Compound & Symmetry & System & Theory & Remark & Isotropic ¹¹⁹Sn hyperfine coupling a [MHz] & Axial ¹¹⁹Sn hyperfine coupling b (A∥ = a + 2b) [MHz] \\
\hline
rutile SnO$_{2}$ & P4$_{2}$/mnm & N$_{O}$-N$_{O}$ complex, charge +2, spin 1, about C1 symmetry, nucleus: Sn with 5 O at 2.00 to 2.06 Å and 1 N at 2.26 Å, 3.17 Å from the atom with the most spin & PBEsol on HSE06 geometries & the isotropic part lacks core polarization & -425 & -18.6 \\